First-principles data

* vanadium telluride V2Te3 (R-3), lattice fixed to that of Cr2Te3: hybrid DFT (HSE06) theoretical energy gap 0.00 eV